Computed values

Task: estimate the r2SCAN+D4 result for tetragonal europium(III) vanadate (EuVO4) [I41/amd].
Answer: formation energy -3.02 eV per atom